{"compound": "single sodium adatom on a bare MgO(100) surface", "method": "transition-state theory on PBEsol with r2SCAN+rVV10's prefactor", "remark": "the same calculation in r2SCAN+rVV10 missed its lab check on barriers; only a scale, as the barrier is under 3 kT", "per-path rate constant for hopping in the lowest-barrier direction at 400 °C [s⁻¹]": 4.8e+11}
{"compound": "reconstructed NH2- and NH-terminated amorphous Si3N4 surface with 3.4 HF/nm² added", "system": "recoil ejection of Si from the surface, kick along the outward normal to the Si atom and not to its ligands, which has 3 Si-N and 1 Si-F bonds to the surface or its ligands and lies 2.02 Å below the highest atom, 1.16 nm² cell at 0 K", "method": "r2SCAN molecular dynamics", "remark": "not checked against measurements; a learned potential made the glass; it's so stretched that it may come apart", "est. post-escape outward K.E. of Si(NH2)F (recoil energy 26.55 eV) [eV]": 8.12}
{"compound": "Mg3CdTe4", "space_group": "P-43m", "system": "Sb on Cd's site, an ordered alloy", "method": "r2SCAN+rVV10 with HSE06 band edges", "remark": "spin-orbit coupling matters here, and is left out; a charge may not be stable; the host's gap may be too narrow", "(+2/+1) CTL above the VBM [eV]": 0.22, "(+2/+1) CTL below the CBM [eV]": 2.53}
{"compound": "aqueous cleavage of the Si-O bond of Si-OH at a corner of the cube Si8O12, whose other corners bear H (a cluster model of SiO2) by acid hydrolysis with H3O⁺", "system": "microsolvated by 3 extra waters, 1 mol/L etchant, associative route", "method": "B3LYP-D4/C-PCM", "remark": "this method missed its lab check; probably too high, as the hydronium must stay beside the bond", "rise in G at 25 °C evaluated between the same two points as the ωB97M-V barrier [kJ/mol]": 92.1}
{"compound": "interstitial Si near the interface of HfO2/SiO2 on Si(001)", "system": "2.6 Å into the amorphous SiO2 from interface 1, the upper (001) face of Si against SiO2, bonded to 2 O at charge +2, bonded to 1 O + 2 Si at charge -2", "method": "HSE06", "remark": "one site in one model; this method missed its lab check", "isotropic Si-29 hyperfine coupling constant of the atom with the largest spin density, charge state +1 [MHz]": -69.8}
{"compound": "amorphous indium gallium zinc oxide with an atomic ratio of In:Ga:Zn = 3:2:1", "system": "O atom (bonded to 1 In, 1 Ga and 1 Zn; to 2 In, 1 Ga and 1 Zn without the defect; 3.71 Å from the defect) at interstitial H (charge -1; as a hydroxyl; nearest metals Ga at 2.4 Å, In at 2.7 Å, Ga at 2.8 Å, Ga at 3.0 Å and Ga at 3.0 Å)", "method": "LAK on r2SCAN geometries", "remark": "such values missed their lab check; a learned potential made the glass; metals trap two of the electrons, and in HSE06 such forms are almost never as stable as charge +1", "¹⁷O quadrupole coupling C_Q (eQV_zz/h) [MHz]": 3.12}
{"compound": "SiH2Cl2* → SiH2Cl* + Cl* on Ni/Si-terminated NiSi(111) with 1.9 EtCp/nm² preadsorbed", "system": "cell cross-section 1.54 nm^2", "method": "r2SCAN+rVV10//rev-vdW-DF2", "remark": "the same calculation in rev-vdW-DF2 missed its lab check on clean surfaces' barriers; only an estimate, as no saddle converged; the clean surface's cell may differ in width; the clean surface's value is doubtful; it binds differently on the clean surface; the top lies below the separated reactants or products", "transition-state energy relative to that on the clean surface, both referenced to the gas phase [eV]": -0.37}
{"compound": "alpha-Al2O3", "system": "migration of the Mn interstitial, path: the lowest for long-range travel within one plane, charge +1", "method": "HSE06", "remark": "a change of spin could lower the barrier; not checked against measurements", "E_mig [eV]": 2.65}
{"compound": "Nb4N3", "space_group": "I4/mmm", "system": "fluorine trapped by the niobium vacancy, energetically preferred Nb site, 5 Nb and 12 N around F, vacancy creation energy counted, F supplied by F2 gas, removed Nb transferred to its elemental reservoir", "method": "r2SCAN+rVV10 on rescaled r2SCAN geometries", "remark": "not checked against measurements", "solution energy without ZPE correction [eV]": -1.44, "dissolution energy with r2SCAN zero-point correction [eV]": -1.44}
{"compound": "interstitial O in amorphous In-Ga-O with an In/Ga atomic ratio of 2/1", "system": "at a site where it rests at charge 0 as a peroxide ion, with O bonded to Ga at 2.14 Å, In at 2.24 Å, In at 2.44 Å, and O bonded to Ga at 2.05 Å, In at 2.23 Å, In at 2.40 Å, In at 2.63 Å, Fermi level at the conduction band minimum, against ½O2", "method": "HISS", "remark": "a learned potential made the glass; not checked against measurements, and a related check on crystals missed; one site in one model", "energy of formation for charge state -2 [eV]": -2.53}
{"compound": "GaN", "system": "F–Ca defect pair (F_N–Ca_Ga), net charge -1 e", "method": "r2SCAN", "Q_N (Bader, single atom at r = 3.5 Å from the defect centre) [e]": -1.61, "Q_Ga (Bader, single atom at r = 3.5 Å from the defect centre) [e]": 1.63, "Q_N (Bader, single atom at r = 3.7 Å from the defect centre) [e]": -1.62, "Q_Ga (Bader, single atom at r = 3.7 Å from the defect centre) [e]": 1.60, "Q_Ga (Bader, single atom at r = 4.2 Å from the defect centre) [e]": 1.61}
{"compound": "product complex for the gas-phase ligand-exchange reaction TaH2I3 + AlH3 → TaH3I2 + AlH2I", "system": "singlet state", "method": "ωB97X-D3(BJ)", "d(Al–I) for the bond formed by the reaction [angstrom]": 2.47, "Mayer bond order of the new Al–I bond made by the reaction": 1.13}
{"compound": "elementary step IrF6* + B* ⟶ IrF5* + BF* on B-precovered Ir(211) at 3.7 B per nm²", "system": "cell cross-section 1.09 nm^2", "method": "r2SCAN+rVV10//rev-vdW-DF2", "remark": "the same calculation in rev-vdW-DF2 missed its lab check on clean surfaces' barriers; the barrier may be too high, as the path starts above the reactants' lowest state", "energy barrier measured from the isolated adsorbed reactants [eV]": 0.78}
{"compound": "atomic Si adsorbed on Si-terminated IrSi(011) (axes b < a < c) precovered with 12.7 Si per nm²", "system": "cell cross-section 1.57 nm^2", "method": "rev-vdW-DF2", "remark": "the surface itself rearranges", "shortest bond between an Si atom of the adsorbate and an Si atom of the surface [angstrom]": 2.35}
{"compound": "unfunctionalized (0001) face of hexagonal La2O3", "system": "N atom (bonded to 2 C, and to La of the surface) of intact adsorbed pyridine, at a coverage of 0.83/nm²", "method": "PBEsol ΔSCF on r2SCAN+rVV10 geometries", "remark": "its lab check passed, but had no case like this; a little less sure, as it converged slowly", "N 1s core ionization energy (relative to the vacuum level of the surface with no adsorbate, calibrated using one experimental peak) [eV]": 404.29}
{"compound": "α-cristobalite SiO2(101) with 4.9 single silanols per nm²", "system": "C atom (in C2H3Cl2HfO2; bonded to 2 O and C) of the adsorbed product of the step O-HfCl3* + AcOH → O-HfCl2(OAc)* + HCl (earlier: HfCl4 binds at O-H and loses Cl as HCl), coverage 0.61 per nm²", "method": "r2SCAN on r2SCAN+rVV10 geometries", "remark": "the product may have lower forms", "ground-state Bader charge of C [e]": 1.57}
{"compound": "NbOI2-type TiOF2 monolayer", "system": "relaxed from a polar initial structure", "method": "LDA", "remark": "not checked against measurements; the polar form is unstable; another form is lower than the polar one", "unit-cell length along the metal–oxygen chain direction [angstrom]": 3.697, "repeat distance along the halogen-bridged axis [angstrom]": 6.018, "thickness between the outermost atomic planes [angstrom]": 2.46, "M–M bond alternation across the halogen bridges, long minus short [angstrom]": 0.000, "in-plane polarization P_2D [pC/m]": 218, "effective charge per metal atom averaged over the polar displacement [e]": 9.8}
{"compound": "RuSi", "space_group": "Pm-3m", "system": "Cu on Si's site", "method": "r2SCAN", "q_Bader(Cu) [e]": 0.20, "magnetic moment on the Cu atom [μ_B]": 0, "defect relaxation volume [Å^3]": -1.2, "nearest Cu–Ru separation [angstrom]": 2.59, "nearest Cu–Si separation [angstrom]": 2.86}
{"compound": "H grain-boundary diffusion in the (10-11)[1-210] symmetric tilt GB of HCP Ti", "method": "RPBE", "remark": "the same calculation in r2SCAN missed its lab check", "substitutional hydrogen energy relative to the most stable hydrogen state there [eV]": 1.14, "energy of H in the interstitial position above its ground-state configuration there [eV]": 0.00}
{"compound": "bare Cu(100) surface", "system": "N atom (in H3N2; bonded to 2 H and N, and to Cu of the surface) of the adsorbed product of the step N2H4 → NHNH2* + H* (N2H4 dissociates at a bond to H), at a coverage of 0.99/nm²", "method": "RPBE ΔSCF on r2SCAN+rVV10 geometries", "remark": "not checked against measurements; the product may have lower forms", "EB(N 1s) + Φ(adsorbate-free surface) − EB(N 1s, N bonded to 2 H and N in N2H4 gas) [eV]": -1.21}
{"compound": "the gas-phase protolysis Ti(CH3O)3Br + CH3OH → Ti(CH3O)4 + HBr", "method": "CCSD(T)//ωB97X-D3(BJ)", "remark": "the same calculation in ωB97M-V missed its lab check on transition metals' reaction enthalpies", "ΔHr(T = 298 K) [kJ/mol]": 36.6}
{"compound": "SiHBr3* → SiHBr2* + Br* on Si-terminated ZrSi2(021) (c < a < b)", "method": "RPBE//rev-vdW-DF2", "remark": "the saddle is mainly another motion than the bond's breaking; the reactant is unbound in this method, so this means little", "transition-state energy relative to the adsorbed reactant [eV]": 0.35}
{"compound": "BP (F-43m) at 6.25% Se occupancy of the P site (2.7×10²¹ Se atoms per cm³)", "system": "periodically doped with neutral impurities, r2SCAN cell parameters from before doping, excluding SOC", "method": "TASK on r2SCAN geometries", "remark": "not checked against measurements", "Fermi level relative to the conduction band minimum of the undoped host at the same electron concentration with a jellium background [eV]": 0.500}
{"compound": "amorphous Ga-Zn-O with Ga:Zn = 1:1", "system": "Zn atom (bonded to 4 O at 1.89 to 2.05 Å) (the higher in coupling of 2 such), melt-quench model no. 3, without defects", "method": "HSE06 on r2SCAN geometries", "remark": "such values missed their lab check; a learned potential made the glass; the sign means little, as η is near 1", "⁶⁷Zn quadrupolar coupling constant C_Q [MHz]": -22.2}